CuZnAlSe3 (Cm) by PET-OMat-S+D3(BJ) (machine-learned potential) => bulk modulus B_0 68 GPa
TiZn2Si (titanium zinc silicide) (No. 123) by PET-OMat-S (machine-learned potential) => bulk modulus B_0 113 GPa
RbCsAg3AuP2 (No. 8) by DFT (PBEsol) => bulk modulus B_0 33 GPa
intermetallic WNi2 (No. 71) by DFT (PBEsol) => bulk modulus B_0 279 GPa